{"formula": "Hf3Pb", "sg": "P63/mmc", "xc": "r2SCAN meta-GGA", "density [g/cm³]": 14.03, "mean distance to the nearest neighbour [Å]": 3.114, "lattice constant a [Å]": 6.290, "lattice constant c [Å]": 5.131, "mean distance from Pb to its 12 nearest neighbours [Å]": 3.151}
{"formula": "hafnium germanide (Hf3Ge)", "sg": "P1", "case": "Ga-on-Ge substitution (Ga_{Ge}), 1/8 substitution", "xc": "DFT (PBEsol)", "substitution energy [eV]": 0.88}